Calculated properties

Ir-Ir contact between fcc (001) faces with interfacial O at 15.2 at/nm², layers listed bottom to top, close-packed directions aligned by r2SCAN + Landauer transport (remark: this method missed its lab check on sharp joins of pure metals; an idealized interface; a lower structure may exist) → specific resistance 0.953 fΩ m², mean electron reflection probability 65.8 %, Landauer conductance per area 0.6902 ×10¹⁵ S/m²
amorphous InGaZnO4, O atom (bonded to 1 In, 1 Ga and 2 Zn; 2.91 Å from the defect) at an O vacancy holding two H (charge 0; as two H on metals; the missing O was bonded to 3 In and 1 Zn; nearest metals In at 1.8 Å, Zn at 2.0 Å, In at 2.2 Å, In at 2.6 Å and Ga at 3.5 Å) by HSE06 on r2SCAN geometries (remark: such values missed their lab check; a learned potential made the glass; includes a lasting rearrangement of the glass) → quadrupole coupling C_Q of ¹⁷O 3.83 MHz
reactant-complex minimum on the gas-phase potential energy surface for Si(CH3)3(OCH3) + Si(OH)(OSiH3)3 → Si(OH)(CH3)3 + Si(OCH3)(OSiH3)3, singlet; second reactant: a molecular model of a lone silanol; surface modeled: silica by PW6B95-D3(BJ)//ωB97X-D3(BJ) (remark: not checked against measurements) → enthalpy at 298 K relative to the separated reactants -42.5 kJ/mol
dissociation of gaseous ZrF2(NH2)⁺ into ZrF(NH2) and F⁺ by ωB97M-V//ωB97X-D3(BJ) (remark: not checked against measurements; a ground state's spin is unsure) → dissociation energy at 0 K 17.43 eV
titanium nitride Ti2N in P4_2/mnm, diffusion of interstitial Mo by PBEsol on r2SCAN geometries (remark: not checked against measurements; a lower, disordered structure isn't counted) → migration barrier (along [001]) 0.37 eV, migration barrier (in all three dimensions) 0.52 eV, solution energy at the highest saddle (against bulk Mo) 6.24 eV
amorphous In-Ga-Zn oxide (In:Ga:Zn = 1:2:1), O atom (bonded to 1 In, 1 Ga and 1 Zn; 2.85 Å from the defect) at interstitial H (charge -1; as H on metal; nearest metals Ga at 1.7 Å, Zn at 1.7 Å, Ga at 2.5 Å, Zn at 2.7 Å and Ga at 3.0 Å) by LAK on r2SCAN geometries (remark: such values missed their lab check; a learned potential made the glass; usually not the lowest form at this charge; includes a lasting rearrangement of the glass) → quadrupole coupling C_Q of ¹⁷O 5.60 MHz
amorphous In-Zn-O with In:Zn = 1:3, O atom (neighbours Zn at 1.95 Å (which has 4 O), Zn at 2.12 Å (4 O), In at 2.13 Å (5 O), In at 2.15 Å (5 O)), melt-quench model no. 3, without defects by r2SCAN ΔSCF (remark: not checked against measurements; a learned potential made the glass) → core-level O 1s binding-energy shift (relative to its element's mean in the defect-free film) -0.04 eV
gallium nitride GaN, Mn on the Ga site paired with interstitial H, charge +1, Cs symmetry, local vibrational mode: the 2nd highest of 4, a bend or wag of H across its bond to N by HSE06 at r2SCAN's lattice (remark: may lie within the host's longitudinal optical band) → harmonic wavenumber 782 cm-1
reactant complex of the gas-phase reaction Si(OCH3)3(CH2CH2CH3) + Si(OH)3(Si(OH)3) → Si(OCH3)2(Si(OH)3)(CH2CH2CH3) + Si(OH)3(OCH3), singlet; second reactant: a molecular model of an oxygen vacancy, which is an Si-Si bond; surface modeled: silica by ωB97M-V//ωB97X-D3(BJ) (remark: not checked against measurements) → enthalpy at 298 K relative to the separated reactants -51.5 kJ/mol
clean Ru(0001), O atom (bonded to 3 Ru of the surface) of the adsorbed product of the step MoO2Cl2 → MoOCl2* + O*, coverage 0.99 × 10¹⁴ cm⁻² by PBEsol ΔSCF on r2SCAN+rVV10 geometries (remark: not checked against measurements; the product may have lower forms) → core-level O 1s binding-energy shift (relative to O bonded to Mo in gaseous MoO2Cl2, after adding the adsorbate-free surface's work function) -2.61 eV
amorphous oxide with a metal composition of In:Ga:Zn = 3:1:2, O atom (bonded to 2 In, 1 Ga and 1 Zn; 3.11 Å from the defect) at an O vacancy (charge 0; the missing O was bonded to 3 In; nearest metals In at 1.8 Å, In at 1.8 Å, In at 2.1 Å, Ga at 3.6 Å and Zn at 3.7 Å) by DFT (r2SCAN) (remark: not checked against measurements; a learned potential made the glass; with the core hole its sign may differ) → initial-state O 1s binding-energy shift (relative to its element's mean in the defect-free film) 0.00 eV, initial-state O 1s binding-energy shift (relative to the same atom without the defect) -0.10 eV
polar orthorhombic (Pca21) HfO2 with Lu on 6.25% of the cation sites and Ta on 6.25% of the cation sites, stress-free, Hf28Lu2Ta2O64 SQS supercell, one configuration by r2SCAN+rVV10 → mean Bader charge of Lu 2.22 e, mean Bader charge of Hf 2.73 e, mean Bader charge of Ta 3.04 e, mean Bader charge of O -1.36 e
CH2C(CH)NH2 adsorbed on Mo/N-terminated β-Mo2N(001) by RPBE//rev-vdW-DF2 (remark: the same calculation in rev-vdW-DF2 missed its lab check; the program warned about an electronic state) → formation energy (against CH4(g), NH3(g) and H2(g)) 3.18 eV
a 6-atom Au cluster on bare GaAs(110), lowest flat-lying form by r2SCAN+rVV10 (remark: the flat form isn't level) → shortest Au-Au distance within the cluster 2.62 Å, shortest distance to a surface As atom 2.42 Å, net Bader charge on the cluster -1.20 e, net Hirshfeld spin moment on the cluster 0.0 μB, adhesion energy against the free cluster frozen in this shape (positive if bound) 8.99 eV
SiCl2N(CH3)2* dissociation to N(CH3)2* + SiCl2* on TaSi2(10-12)-Si by rev-vdW-DF2 (remark: the barrier may be far too high, as the path may not begin at the reactant's lowest pose) → N-Si distance in the transition state (breaking bond) 2.78 Å, magnitude of the transition state's imaginary frequency (rigid slab) 126 cm-1, net Bader charge on the adsorbate in the transition state -0.97 e, zero-point correction to the forward barrier -0.06 eV
aqueous conversion of [Cu(C2H3O2)2(H2O)3] (square pyramidal, doublet, ligand bound by 2 carboxyl O) to [Cu(C2H3O2)2(H2O)4] (octahedral, doublet, ligand bound by 2 carboxyl O), balanced by liquid water; ligand, in any protonation state: acetate by ωB97M-V/SMD//B3LYP-D4 with 12 explicit outer waters and a learned potential's vibrations (remark: not checked against measurements; unsure by about 10 kJ/mol) → standard Gibbs energy change at 25 °C 3.0 kJ/mol